Simulation summary

[GGA-PBEsol] scandium molybdenum carbide (ScMoC2) (R-3m): bulk modulus K = 263 GPa
[rev-vdW-DF2] SbTe4 (R-3m): formation energy = 0.0 eV/atom
[r²SCAN+U] gallium vanadium oxide (GaVO4) (C2/m): crystal density = 4.52 g/cm3, decomposition energy ΔE_d (compound minus competing phases) = 22 meV/atom
[r²SCAN+rVV10] Li4YZnP3 (R3m): crystal density = 3.22 g/cm3, decomposition energy ΔE_d (compound minus competing phases) = 28 meV/atom, E_coh = 3.53 eV/atom